First-principles data

* aqueous species BiCl2(H2O)6⁺, CN 8 dodecahedron, mult. = 1: B3LYP-D4/C-PCM with no outer waters Bi–Cl bond distance 2.640 angstrom, shortest Bi–O(aqua) bond length 2.549 angstrom, longest Bi–OH2 bond length 2.729 angstrom